Computed values

crystal  symmetry  functional  average volume per atom [Å^3/atom]
Ti5Te6  C2/c  r2SCAN+rVV10  24.2